First-principles data

Crystal  Symmetry  System  Theory  Remark  Result
2H-MoS2  P63/mmc  Se on S's site next to interstitial H, 2H polytype, at the measured lattice, charge +1, atom: Se with 3 Mo at 2.53 Å and 7 S at 3.08 to 3.20 Å, part of the defect  PBEsol ΔSCF on r²SCAN geometries  such values missed their lab check, which had only other elements  Se 3d BE shift referenced to the selenium-on-sulfur defect with charge 0 0.41 eV
Si-I  -  Bi-Se pair (Bi_Si–Se_Si), charge +1, atom: Se with 3 Si at 2.41 Å and 1 Bi at 3.21 Å, part of the defect  r²SCAN ΔSCF  such values missed their lab check, which had only other elements; one k-point can split like atoms by about 0.3 eV; less sure, as charge may have moved towards the hole  Se 3d BE shift referenced to the selenium-on-silicon defect with charge 0 0.10 eV; core-hole screening contribution to the Se 3d binding-energy shift with respect to substitutional Se_Si with charge 0 0.13 eV
zinc blende ZnSe  F-43m, no. 216  vacancy-H pair (V_Se–H_i), charge +1, atom: Se with 4 Zn at 2.37 to 2.49 Å, 4.0 Å from the defect  PBEsol ΔSCF on r²SCAN geometries  such values missed their lab check, which had only other elements  change in selenium 3d binding energy from its perfect-crystal value 0.45 eV